Computed values

Q: What does SevenNet-l3i5 (machine-learned potential) give for Ga3As2Sb (Cm, monoclinic)?
A: The heat of formation is -0.26 eV atom⁻¹.

Task: estimate the MACE-MPA-0 (machine-learned potential) result for ordered Hg0.5Mg0.5Te (P63mc, hexagonal).
Answer: heat of formation -0.54 eV atom⁻¹

Task: estimate the PBE result for Lu3NbO7 (Cmmm, orthorhombic).
Answer: cell volume per atom 13.3 A^3/atom

Q: What does HSE06 give for Pb3Ti2SnO9 (P4mm, tetragonal) (+1.5% biaxial strain in the (001) plane, other dimensions held)?
A: The calculated VBM–CBM gap is 2.93 eV.